Calculated properties

Na2HgO2 (space group I4/mmm), (110) surface, 9.8 Å film; PBE0@PBE; ionization potential 6.52 eV
SiO2 (space group Cc), (010) surface, 13.2 Å film; RPBE; ionization potential 6.07 eV [experiment: SiO2 (amorphous): ionisation energy = 9.4 eV]